Q: What does PET-MAD-S 1.6 (machine-learned potential) give for RbCuZnS2 (Cmme)?
A: The GH is 10.01 GPa, the VRH Young's modulus is 26.56 GPa, the maximum zone-centre vibrational frequency of the computational cell is 390.1 cm⁻¹, the Poisson's ratio (Hill) is 0.327, the longitudinal acoustic velocity (polycrystalline average) is 3.124 km s⁻¹ and the polycrystalline transverse sound velocity is 1.585 km s⁻¹.

Q: What does PBEsol give for a S-on-O substitution (S_O) (4-fold site) in La₂ScPdO₆ (No. 12) (1 out of 18)?
A: The N(E) within ~0.4 eV of EF is 0.253 states/eV per atom.

Q: What does PBEsol give for a (010) slab of V₂TiO₅ (No. 63) (9.6 Å slab)?
A: The N(E) within ~0.2 eV of EF is 0.635 states/eV per atom, the spin polarization near EF is 99.14 % and the maximum local spin moment is 1.487 μ_B.

Q: What does r2SCAN give for Mo substituting for Nb in Ba2AlNbO6 (Fm-3m) (1 in 4)?
A: The unit-cell edge length a is 7.965 Å, the average distance from the dopant site to its 6 nearest neighbors is 1.996 Å and the change in cell volume per atom is -0.404 %.